Calculated properties

When Be on Al's site next to Sc on Al's site in wurtzite AlN [P63mc] (charge +1, spin 1, about C1 symmetry, nucleus: Al with 4 N at 1.86 to 1.89 Å, 1.89 Å from the atom with the most spin) is calculated with PBEsol on HSE06 geometries (remark: not a gapped ground state in this method), the quadrupole coupling eQVzz/h of ²⁷Al is 2.90 MHz and the net spin on the atom (in its Voronoi cell) is 0.000 electrons.